DFT results

1. Tb2CdGe2 (space group No. 127): DFT-r2SCAN bulk modulus 82 GPa
2. EuCr2As2 (space group No. 139): DFT-r2SCAN absorption of a small sphere in water (400 to 700 nm) 15 μm²/μm³, absorption of a small sphere in water (700 to 1350 nm) 10 μm²/μm³
3. MgZrTi3S8 (space group No. 166): DFT-HSE06 theoretical band gap 0.20 eV
4. Sc5CoAl4 (space group No. 123): DFT-r2SCAN mean interband ε2 from 800 to 2500 nm 24
5. Sc2Zr (space group R32): DFT-r2SCAN interband ε2 (0.5 eV) 53, interband ε2 (0.75 eV) 42, interband ε2 (1 eV) 25, interband ε2 (1.25 eV) 24, interband ε2 (1.5 eV) 23, interband ε2 (2 eV) 24
6. ordered Ag2Te0.5S0.5 (space group No. 15): DFT-r2SCAN wavelength (dip in reflectance) 410 nm, reflectance (dip in reflectance) 30 %
7. Ba2Al7Sn (space group No. 115): DFT-r2SCAN (remark: metallic, and in good metals electrons carry most of the heat) electronic thermal conductivity by Wiedemann Franz at 300 K 38 W/(m K), bulk over shear modulus 1.44, longitudinal sound speed 5.07 km/s, transverse sound speed 3.05 km/s, mean sound speed 3.37 km/s, Debye temperature 345 K, minimum lattice thermal conductivity 0.73 W/(m K)
8. K2OsI2Cl4 (space group C2/m): r2SCAN+rVV10 shifted to the HSE06 gap refractive index at long wavelengths 2.16, electronic permittivity 4.67, refractive index at 589 nm 2.01, birefringence at long wavelengths 0.362, birefringence at 589 nm 0.317, onset of direct absorption at 1 per μm 1.53 eV
9. NiPd3Se6 (space group No. 146): DFT-r2SCAN mean Bader charge (Ni) 0.52 e, mean Bader charge (Pd) 0.28 e, mean Bader charge (Se) -0.23 e
10. BaCa3Al8 (space group R3m): DFT-r2SCAN interband ε2 (3 eV) 12, interband ε2 (5 eV) 4.7
11. PbFeIO6 (space group No. 149): DFT-r2SCAN formation energy -0.95 eV per atom
12. CrHfF6 (space group I4/mmm): r2SCAN+U density 4.13 g/cm³